Computed values

| crystal | space group | functional | remark | result | experiment |
|---|---|---|---|---|---|
| RbF | #160 | HSE06 | - | calculated bandgap energy 7.68 eV | RbF (Fm-3m): band gap 10.0 eV (approximate value) |
| ErIr3B | #221 | PBE | - | bulk modulus 226 GPa | - |
| Tl2CuNbS4 | #70 | r2SCAN+rVV10 | the crystal is unstable | exothermicity of the O2 uptake reaction 5.14 eV per molecule | - |
| ZrMn2Pt3Sb3 | #44 | r2SCAN | - | formation energy -0.77 eV/atom | - |
| Pt2SbTe2 | P63/mmc | r2SCAN | - | magnetic moment 0.00 μB/atom | - |
| Ba3Ni2TaO9 | #8 | r2SCAN+U | - | magnetic moment 0.20 μB/atom | - |
| Cs2RbNiO3 | #38 | r2SCAN | - | formation energy -1.25 eV/atom | - |
| Ag2BaSiTe4 | #23 | PBE | - | magnetic moment 0.00 μB/atom | - |
| Ta2Os | #12 | PBE | - | formation energy -0.28 eV/atom | - |
| LaAgOS | #129 | r2SCANh | - | calculated bandgap energy 2.40 eV | - |
| Cs2RbCeCl6 | Fm-3m | r2SCAN | - | density ρ 2.94 g/cm³; energy relative to competing phases 44 meV per atom; cohesive energy E_c 3.82 eV/atom | - |
| Tl2BeCl4 | I-42m | r2SCAN+rVV10 | - | magnetic moment 0.00 μB/atom | - |
| Tm2NiGe6 | #38 | PBE | - | density ρ 8.08 g/cm³; energy relative to competing phases 10 meV per atom; density of states at the Fermi energy 0.23 per eV per atom | - |
| Tl2PdF4 | I4/mmm | r2SCAN | - | calculated bandgap energy 1.80 eV | - |
| Tl8V2O9 | R-3m | HSE06 | - | calculated bandgap energy 1.89 eV | - |
| LuRuO4 | C2/c | r2SCAN | - | calculated bandgap energy 0.46 eV | - |
| beta-SeO2 | - | r2SCAN+rVV10 | - | density ρ 4.41 g/cm³; energy relative to competing phases -194 meV per atom; cohesive energy E_c 3.55 eV/atom | SeO2 (selenolite, tetragonal, P42/mbc): density 4.161 g/cm³ (299 K, X-ray diffraction) |
| Ra2BaBr6 | P-62m | r2SCAN+rVV10 | - | formation energy -2.53 eV/atom | - |
| Gd3GaBr3 | #221 | r2SCAN | - | formation energy -1.45 eV/atom | - |
| NiRuTaTe2 | #2 | r2SCAN+rVV10 | - | magnetic moment 0.00 μB/atom | - |
| MnV4N5 | C2 | r2SCAN | - | magnetic moment 0.18 μB/atom | - |
| NiAuF6 | #148 | r2SCAN+U | - | density ρ 6.12 g/cm³ | - |
| Mn6Pt7Ga2 | #107 | r2SCAN | - | atomic volume 15.3 Å^3/atom | - |
| Rb3MoBr6 | #167 | HSE06 | - | calculated E_g (direct) 3.68 eV | - |